Calculated properties

Q: What does PBEsol on HSE06 geometries give for an O vacancy (charge +1; spin moment 1 μB; 2.8 Å into the amorphous ZrO2 from the interface; nearest its centre are O at 1.6 Å, O at 1.6 Å and Zr at 1.6 Å) in a stack of amorphous SiO2 with an amorphous ZrO2 overlayer (remark: atoms' shifts narrowly missed their lab check; one small model of the interface; includes a wider rearrangement of the stack; atoms move off their sites)?
A: The defect-induced initial-state O 1s binding-energy shift for one atom 1.6 Å from the defect center (lower-valued of 2 site types at that distance) is -0.04 eV, the defect-induced O 1s core-level binding energy shift (initial-state approximation, single atom at 1.6 Å from the defect centre, higher-valued of 2 groups there) is 0.26 eV, the initial-state Zr 3d binding energy shift due to the defect, for a single atom 1.6 Å from the defect centre is -0.06 eV, the initial-state Zr 3d binding energy shift due to the defect, for a single atom 2.3 Å from the defect centre is -0.15 eV, the initial-state O 1s binding energy shift due to the defect, for a single atom 2.3 Å from the defect centre is 0.47 eV and the initial-state O 1s binding energy shift due to the defect, for a single atom 2.5 Å from the defect centre is 0.25 eV.

Q: What does PBEsol on r2SCAN geometries give for Mg on Hf's site (3.0 Å into the orthorhombic Hf0.5Zr0.5O2 from the electrode's outer plane that the polarization points towards; nearest its centre are Mg at 0.0 Å, O at 2.0 Å and O at 2.1 Å) in a stack of TiN(111)/o-Hf0.5Zr0.5O2/TiN(111) capacitor with 5.6 excess O atoms/nm² (remark: atoms' shifts narrowly missed their lab check; one small model of the interface; the oxide has a head-to-head domain wall)?
A: The initial-state O 1s binding energy shift due to the defect, for a single atom 2.0 Å from the defect centre is -0.46 eV, the mean initial-state O 1s core-electron binding energy shift (ΔCEBE) induced by the defect on 2 atoms lying 2.1 Å from its centre, the lower in value of 2 classes at that radius is -0.59 eV, the defect-induced O 1s core-level binding energy shift (initial-state approximation, single atom at 2.1 Å from the defect centre, higher-valued of 2 groups there) is -0.54 eV, the initial-state O 1s binding energy shift due to the defect, for a single atom 2.2 Å from the defect centre is -0.46 eV, the initial-state O 1s binding energy shift due to the defect, for a single atom 2.7 Å from the defect centre is -0.42 eV and the initial-state O 1s binding energy shift due to the defect, for a single atom 3.0 Å from the defect centre is -0.27 eV.

Q: What does PBEsol on HSE06 geometries give for an O vacancy with added F (charge +1; 0.5 Å into the amorphous SiO2 from the interface; nearest its centre are F at 0.0 Å, Si at 1.6 Å and In at 2.3 Å) in a stack of a-SiO2 on a-InGaZnO4 (model 2) (remark: atoms' shifts narrowly missed their lab check; one small model of the interface; includes a wider rearrangement of the stack)?
A: The defect-induced initial-state O 1s binding-energy shift for one atom 3.6 Å from the defect center (lower-valued of 2 site types at that distance) is -0.29 eV, the defect-induced O 1s core-level binding energy shift (initial-state approximation, single atom at 3.6 Å from the defect centre, higher-valued of 2 groups there) is 0.83 eV, the initial-state O 1s binding energy shift due to the defect, for a single atom 3.7 Å from the defect centre is 0.25 eV and the initial-state Si 2p binding energy shift due to the defect, for a single atom 3.7 Å from the defect centre is 0.40 eV.

Task: estimate the PBEsol on HSE06 geometries result for interstitial H (charge -1; 0.2 Å into the amorphous HfO2 from the interface; nearest its centre are H at 0.0 Å, Hf at 1.9 Å and Hf at 2.0 Å) in a stack of amorphous Al2O3 with an amorphous HfO2 overlayer (remark: atoms' shifts narrowly missed their lab check; one small model of the interface; includes a wider rearrangement of the stack).
Answer: defect-induced O 1s core-level binding energy shift (initial-state approximation, single atom at 2.4 Å from the defect centre, highest-valued of 4 groups there) -0.02 eV, initial-state O 1s binding energy shift due to the defect, for a single atom 2.6 Å from the defect centre -0.19 eV, initial-state Al 2p binding energy shift due to the defect, for a single atom 2.7 Å from the defect centre -0.24 eV, initial-state O 1s binding energy shift due to the defect, for a single atom 2.9 Å from the defect centre -0.17 eV, initial-state O 1s binding energy shift due to the defect, for a single atom 3.1 Å from the defect centre -0.11 eV and defect-induced initial-state Al 2p binding-energy shift for one atom 3.2 Å from the defect center (lower-valued of 2 site types at that distance) -0.16 eV